Computed values

We ran DFT-LDA on Al2InGa9Se3S9 (space group P31m) (remark: doubtful: it includes the strain energy of another functional's geometry) and found that its ΔE_mix vs. P3m1 InGa3SeS3 and P3m1 AlGa3SeS3 is -7.757 meV/atom.